BaSrSb2As2 (space group #6) / WC (remark: doubtful) / density of electronic states g(E) within roughly 0.2 eV on either side of the Fermi level: 0.284 states/eV per atom
Zr3S2SeTe3 (space group #146) / HISS (remark: doubtful) / calculated minimum direct band gap: 1.165 eV
CoB (cobalt monoboride) (space group #62), -0.8% biaxial strain in the (001) plane / r2SCAN / lowest q = 0 optical phonon frequency ν_opt (minus sign if imaginary): 209.8 1/cm
MgRuPdIn (space group F-43m), -0.8% biaxial strain in the (111) plane / r2SCAN / lowest q = 0 optical phonon frequency ν_opt (minus sign if imaginary): 158.6 1/cm
AlInN2 (space group P-4m2), +3% uniaxial strain along [100], other dimensions held / HSE06 / calculated minimum direct band gap: 2.010 eV; vs experiment: Al0.5In0.5N (alloy, wurtzite, P63mc): optical gap 2.56 eV (film, sputtered on sapphire, degenerate n-type 10^20-10^21 cm-3, Burstein-Moss shifted)
NbRh2Al3 (space group #123), +2% biaxial strain in the (001) plane, other dimensions held / PET-OMat-S (machine-learned potential) / lowest q = 0 optical phonon frequency ν_opt (minus sign if imaginary): 98.14 1/cm
LaLu3Se4F4 (space group #44), on the lattice of LaLu3S4F4 / r2SCAN / average distance from each atom to its closest neighbor: 2.456 angstrom / average of the 12 shortest interatomic distances from the Se site: 2.959 angstrom
InAl4As4Sb (space group #160) / LDA / formation enthalpy: -0.35 eV/atom
NiRhF6 (space group #148), on the lattice of ZnRhF6 / WC / net magnetization: 0.35 μB/atom
Ga3Al2P4Sb (space group #160) / GFN1-xTB (tight binding) (remark: without LO-TO splitting) / highest phonon wavenumber at q = 0 (without LO–TO splitting): 391 1/cm
Cu2HgSnTe4 (space group I-42m), +0.75% shear strain between [110] and [001] / MACE-MPA-0 (machine-learned potential) / strain energy Es: 0.119 meV atom⁻¹ / σ_shear: 0.161 GPa
Si7C5 (space group #157) / LDA / average volume per atom: 11.4 A^3/atom